formula & space group & theory & theoretical E$_{g}$^dir [eV] \\
\hline
ZnMg$_{5}$O$_{6}$ & Cmmm & HSE06 & 5.721 \\